Calculated properties

Task: estimate the r²SCAN+rVV10 result for Rb3Tl3HgCl8 in R-3m.
Answer: average QTAIM charge of Rb 0.86 e, average QTAIM charge of Tl 0.74 e, average QTAIM charge of Hg 0.96 e and average QTAIM charge of Cl -0.72 e

Task: estimate the r2SCAN meta-GGA result for La<sub>2</sub>MgPt<sub>3</sub>Ge<sub>4</sub> in P-4m2, No. 115 (remark: metallic, and in good metals electrons carry most of the heat).
Answer: B/G 2.42, P-wave velocity V<sub>P</sub> 4.30 km s⁻¹, shear wave velocity 2.22 km s⁻¹, Debye velocity 2.48 km s⁻¹, θ<sub>D</sub> 273 K and glass limit of κ<sub>lat</sub> 0.66 W m-1 K-1

Task: estimate the r2SCAN meta-GGA result for LaAuZn in Pnma, No. 62.
Answer: real relative permittivity (n² − k²) at 633 nm -9.8 and imaginary relative permittivity (2nk) at 633 nm 14

Q: What does r2SCAN meta-GGA give for LaCu2P2 in P-3m1?
A: The L* is 65, the a* value is -1, the CIELAB b* is -3 and the metric chroma C*<sub>ab</sub> is 3.

Task: estimate the r²SCAN+U result for LuFe<sub>2</sub>O<sub>4</sub> in Pm, No. 6.
Answer: electron effective mass m<sub>n</sub>* (density of states) 10 m0, conduction band effective density of states N<sub>c</sub> at room temperature 8.2e+20 per cm³, separation between the lowest conduction band and the next one of the same spin 0.05 eV, hole effective mass 6.2 m0, valence band DOS mass 10 m0 and effective DOS N<sub>v</sub> (T = 300 K) 8e+20 per cm³

Q: What does r2SCAN meta-GGA give for Co<sub>2</sub>Zn in C2/m, No. 12?
A: The ω<sub>p</sub> is 5.46 eV, the Fermi velocity v<sub>F</sub> (rms) is 5.96 ×10⁵ m/s, the resistivity–mean free path product (ρλ) is 12.8 ×10⁻¹⁶ Ω m², the lowest plasma frequency ω<sub>p</sub> is 4.91 eV, the plasma frequency along the direction where it is highest is 5.94 eV and the figure of merit ρλ along the optimal transport axis is 11.5 ×10⁻¹⁶ Ω m².

Task: estimate the r2SCAN meta-GGA result for Na2AmIO6 in R-3.
Answer: magnetization 0.52 T

Q: What does r²SCAN+rVV10 give for BaMn<sub>2</sub>Sb<sub>2</sub> in I4/mmm, No. 139?
A: The spacing between the uppermost valence band and the next one of like spin is 0.15 eV.

Q: What does r²SCAN+rVV10 give for Gd(NO<sub>3</sub>)<sub>3</sub> in P2<sub>1</sub>/c, No. 14?
A: The bulk elastic modulus is 27 GPa.

Q: What does r2SCAN meta-GGA give for Al in P-62m?
A: The average QTAIM charge of Al is 0.00 e.

Q: What does r²SCAN+rVV10 give for CoTeS in P3m1, No. 156?
A: The zz component of the S electric-field-gradient tensor in its principal axis system is 1.10 ×10²¹ V/m², the EFG asymmetry parameter η at the S site is 0.00, the size of the S NMR quadrupolar coupling C<sub>Q</sub> is 1.85 MHz and the highest ν<sub>NQR</sub>(S) is 0.927 MHz.

Q: What does r²SCAN shifted to the HSE06 gap give for Ba6Rh5O15 in R32?
A: The refractive index perpendicular to the c axis at 589 nm is 2.13 and the index of refraction along c at a wavelength of 589 nm is 2.16.

Task: estimate the r2SCAN meta-GGA result for Zr<sub>3</sub>Pd<sub>12</sub>Al in P4/mmm, No. 123.
Answer: calculated E<sub>gap</sub> 0.0 eV

Task: estimate the r2SCAN meta-GGA result for Ba<sub>2</sub>Pd<sub>4</sub>GaSn in P-3m1, No. 164.
Answer: reflectance at 450 nm 44 %, reflectance at 550 nm 46 %, reflectance at 633 nm 47 % and reflectance at 650 nm 50 %

Task: estimate the r²SCAN+rVV10 result for TlLaCdSe<sub>3</sub> in Cmcm, No. 63.
Answer: mean Bader atomic volume of thallium 31.3 Å^3, mean Bader atomic volume of lanthanum 21.9 Å^3, mean Bader atomic volume of cadmium 19.8 Å^3 and mean Bader atomic volume of selenium 35.1 Å^3

Q: What does r2SCAN meta-GGA give for TiPN3 in Amm2?
A: The shortest P–N bond length is 1.60 Å and the shortest Ti–N bond length is 1.97 Å.